Simulation summary

V-phase Sc2AlSi2 by PBEsol → density 3.38 g/cm³, energy above competing phases -26 meV/atom, states at Fermi level 0.34 per eV per atom